Calculated properties

When the reaction Si-O + H2 → Si-H + H-O of one molecule with one Si-O bond in organosilicate glass (SiCOH) with CH2 as a quarter of its bridges (modelled as Si32C16O48H32) (at one 1.63 Å bond picked as typical, with the attacked Si bonded to 4 O, and the leaving O to 2 Si at an angle of 144° to the bond) is calculated with transition-state theory on r2SCAN+rVV10 (remark: not checked against measurements; the glass is a bond-switching model; no tunnelling or back reaction), the pre-exponential factor including the ZPE term at 900 °C (log10 of the value in s⁻¹) is 8.7. We ran transition-state theory on r2SCAN+rVV10 on the reaction Si-O + HF → Si-F + H-O of one molecule with one Si-O bond in organosilicate glass (SiCOH) with one methyl group to three Si (modelled as Si30C10O55H30) (at one 1.6 Å bond picked as typical, with the attacked Si bonded to 4 O, and the leaving O to 2 Si at an angle of 164° to the bond) (remark: not checked against measurements; the glass is a bond-switching model; the highest of 2 saddles; a higher saddle may lie on the way; no tunnelling or back reaction) and found that its pre-exponential factor including the ZPE term at 25 °C (log10 of the value in s⁻¹) is 12.9, its log10 of the rate constant in s⁻¹ from the pre-reaction complex at 400 °C is 1.8, its base-10 logarithm of the per-bond reaction rate in s⁻¹ under equilibrium with the gas phase (p = 1 bar, T = 400 °C) is -1.7, its pre-exponential factor including the ZPE term at 400 °C (log10 of the value in s⁻¹) is 12.3, its log10 of the rate constant in s⁻¹ from the pre-reaction complex at 900 °C is 6.0 and its base-10 logarithm of the per-bond reaction rate in s⁻¹ under equilibrium with the gas phase (p = 1 bar, T = 900 °C) is 1.3.